* tetragonal ZrSiO4 (zirconium silicate) (I4_1/amd, #141), La at the Zr position next to La at the Zr position (La(Zr)–La(Zr)), charge -1, spin 1/2, about Cs symmetry, nucleus: La with 8 O at 2.29 to 2.53 Å, part of the defect, 2.41 Å from the atom with the most spin: DFT-HSE06 (remark: the isotropic part lacks core polarization) isotropic ¹³⁹La hyperfine coupling a -44.4 MHz, axial ¹³⁹La hyperfine coupling b (A∥ = a + 2b) 52.4 MHz
* HfZrO4 (HZO) (Pc, #7), W at the Hf position next to La at the Zr position (W(Hf)–La(Zr)), polar orthorhombic phase, Hf and Zr in alternate (001) planes, charge -3, spin 1, about C1 symmetry, nucleus: La with 8 O at 2.22 to 2.65 Å, part of the defect, 3.66 Å from the atom with the most spin: DD-PBE0 on HSE06 geometries (remark: hardly checked against measurements for such a metal; the isotropic part lacks core polarization) isotropic ¹³⁹La hyperfine coupling a 3.10 MHz, axial ¹³⁹La hyperfine coupling b (A∥ = a + 2b) 0.47 MHz
* hexagonal lanthanum oxide, N at the O position next to N at the O position (N(O)–N(O)), charge +2, spin 1, on the O site with 6 La at a mean 2.73 Å and the O site with 4 La at a mean 2.39 Å, about Cs symmetry, nucleus: La with 5 O at 2.28 to 2.66 Å and 2 N at 2.47 to 3.04 Å, 3.04 Å from the atom with the most spin, mean of 2 alike: PBEsol on HSE06 geometries (remark: the isotropic part lacks core polarization) isotropic ¹³⁹La hyperfine coupling a 34.1 MHz, axial ¹³⁹La hyperfine coupling b (A∥ = a + 2b) 8.38 MHz
* monoclinic ZrO2 (P21/c), La on Zr's site next to Nb on Zr's site, charge +1, spin 1/2, about C1 symmetry, nucleus: La with 7 O at 2.31 to 2.43 Å, part of the defect, 4.39 Å from the atom with the most spin: DFT-HSE06 (remark: a lower, rearranged state exists; the isotropic part lacks core polarization) isotropic ¹³⁹La hyperfine coupling a 117 MHz, axial ¹³⁹La hyperfine coupling b (A∥ = a + 2b) 36.8 MHz
* α-alumina (R-3c, #167), O self-interstitial next to La at the Al position (O(i)–La(Al)), charge +1, spin 1/2, about C1 symmetry, nucleus: La with 11 O at 2.12 to 3.04 Å, part of the defect, 2.56 Å from the atom with the most spin: PBEsol on HSE06 geometries (remark: the isotropic part lacks core polarization) isotropic ¹³⁹La hyperfine coupling a -16.4 MHz, axial ¹³⁹La hyperfine coupling b (A∥ = a + 2b) -2.29 MHz
* monoclinic hafnium oxide (P2_1/c, #14), Lu at the Hf position next to La at the Hf position (Lu(Hf)–La(Hf)), charge -1, spin 1/2, about C1 symmetry, nucleus: La with 7 O at 2.24 to 2.45 Å, part of the defect, 2.3 Å from the atom with the most spin: PBEsol on HSE06 geometries (remark: this charge is never the stable one; the isotropic part lacks core polarization) isotropic ¹³⁹La hyperfine coupling a 129 MHz, axial ¹³⁹La hyperfine coupling b (A∥ = a + 2b) 58.1 MHz
* zircon-type hafnium silicate, H in an interstitial position next to La at the Hf position (H(i)–La(Hf)), charge +2, spin 1, about C1 symmetry, nucleus: La with 8 O at 2.33 to 2.47 Å and 1 H at 2.65 Å, part of the defect, 4.78 Å from the atom with the most spin: DD-PBE0 on HSE06 geometries (remark: the defect's images may have set the spin's place; the isotropic part lacks core polarization) isotropic ¹³⁹La hyperfine coupling a 17.4 MHz, axial ¹³⁹La hyperfine coupling b (A∥ = a + 2b) -3.07 MHz